[r2SCAN+rVV10] La4IrSe2S (P2/m), (100) surface, ending in SeS over La: work function = 5.71 eV
[r2SCAN] TaFeB (tantalum iron boride) (#189), (10-10)-oriented surface, terminated by half a layer of Fe, with B beneath: work function = 4.45 eV
[r2SCAN] SrMg₂PtAu intermetallic (#107), (001)-oriented surface, terminated by half a layer of Au, with Sr beneath: work function = 3.44 eV
[r2SCAN+rVV10] (111)-oriented cubic CaAuBi surface, Ca-terminated, with Au beneath: work function = 2.83 eV
[r2SCAN] Mg₃Rh₄Sb (magnesium rhodium antimonide) (#166), (0001)-oriented surface, terminated by half a layer of Rh, with Mg beneath: work function = 4.10 eV
[r2SCAN] DyMn₆Sn₆ intermetallic (#191), (0001)-oriented surface, Sn-terminated, with 3 Mn beneath: work function = 4.75 eV
[r2SCAN] ErCuGe (erbium copper germanide) (#186), (10-12)-oriented surface, terminated by half a layer of Cu, with Ge and 2 Er beneath: work function = 3.51 eV
[r2SCAN] FeCo (Fd-3m), (110) surface, ending in FeCo over FeCo: work function = 4.85 eV